Calculated properties

| crystal | symmetry | theory | result |
|---|---|---|---|
| Al<sub>2</sub>Fe<sub>3</sub>Si<sub>3</sub> | P-1, No. 2 | DFT (r2SCAN) | mean phonon frequency (Fe) 279 cm-1; mean phonon frequency (Al) 313 cm-1; mean phonon frequency (Si) 346 cm-1 |
| MgNH | P6/m, No. 175 | DFT (r2SCAN) | mean phonon frequency (Mg) 318 cm-1; mean phonon frequency (N) 490 cm-1; mean phonon frequency (H) 1475 cm-1 |
| FeAgO<sub>4</sub> | P-1, No. 2 | r2SCAN+U | mean phonon frequency (Ag) 158 cm-1; mean phonon frequency (Fe) 279 cm-1; mean phonon frequency (O) 405 cm-1 |
| WTi<sub>3</sub> | Fm-3m, No. 225 | DFT (r2SCAN) | mean phonon frequency (Ti) 174 cm-1; mean phonon frequency (W) 88 cm-1 |
| CrLuO<sub>4</sub> | I4<sub>1</sub>22, No. 98 | r2SCAN+U | mean phonon frequency (Lu) 125 cm-1; mean phonon frequency (Cr) 404 cm-1; mean phonon frequency (O) 426 cm-1 |
| Ba3TiNb2O9 | P-3m1 | r2SCAN+U | mean phonon frequency (Ba) 111 cm-1; mean phonon frequency (Ti) 280 cm-1; mean phonon frequency (Nb) 239 cm-1; mean phonon frequency (O) 381 cm-1 |
| SnAgLaSe<sub>3</sub> | P2<sub>1</sub>/m, No. 11 | r2SCAN+rVV10 | mean phonon frequency (Ag) 83 cm-1; mean phonon frequency (La) 102 cm-1; mean phonon frequency (Sn) 81 cm-1; mean phonon frequency (Se) 121 cm-1 |
| RhCaTeO<sub>6</sub> | P312, No. 149 | DFT (r2SCAN) | mean phonon frequency 385 cm-1; Debye temperature of the mean phonon frequency 738 K; widest phonon gap 99 cm-1; zero point energy 71.5 meV/atom; isochoric specific heat at 298 K 0.451 J/(g K) |